Simulation summary

SevenNet-l3i5 (machine-learned potential) gives Ag₂MnPbTe₄ in I4̄2m a Voigt–Reuss–Hill shear modulus of 7.18 GPa, a polycrystalline Young's modulus (Hill) of 20.04 GPa, a C11 of 37.33 GPa, a C12 of 27.56 GPa, a C13 of 29.69 GPa and a C33 of 42.38 GPa. PBEsol+SOC gives RbVI₃ in P6₃/mmc (remark: not the ground state) a net spin moment of 0.6 μ_B/atom. DFT (r2SCAN) predicts that hexagonal Pd₂Si (remark: without LO-TO splitting) has a highest optical phonon frequency at Γ of 357 cm-1. MACE-MPA-0 (machine-learned potential) predicts that ZrWTiN₂ in Cc has an incompressibility of 225 GPa. SCAN+rVV10 gives Sn5HgSe6 in C2/m a mean density of states in a window of roughly ±0.4 eV centred on E_F of 0.277 states/eV per atom. DFT (r2SCAN) predicts that SrTa2SO5 in Cm has a volume per atom of 16 Å³/atom. MACE-MPA-0 (machine-learned potential) predicts that CaGeS2 in Pm has a volume per atom of 23 Å³/atom. DD-r²SCANH predicts that RbLiSnCl₆ in P312 has a theoretical minimum direct band gap of 6.757 eV.